When GeTe (germanium telluride) (space group R3m, no. 160) (polar rhombohedral structure, in tension along [0001], other stresses relaxed) is calculated with PBEsol (remark: not checked against measurements; the functionals may not fail in the same way), the engineering tensile strain at peak stress is 15 %.
When RuSi (ruthenium monosilicide) (space group Pm-3m, no. 221) (stretched along [100], otherwise unconstrained) is calculated with RPBE (remark: not checked against measurements; in r2SCAN an instability sets in before the peak), the engineering tensile strain at peak stress is 10 %.
We ran PBEsol on Al (space group Fm-3m) (in tension along [211], other stresses relaxed) (remark: not checked against measurements; in r2SCAN an instability sets in before the peak) and found that its engineering tensile strain at peak stress is 17.5 %.
When MoS2 (molybdenum disulfide) (space group P6_3/mmc, no. 194) (2H, tensile loading ∥ [2-1-10], uniaxial stress state) is calculated with r2SCAN+rVV10 (remark: not checked against measurements; the structure may change to another form before the highest stress), the engineering tensile strain at peak stress is 20 %.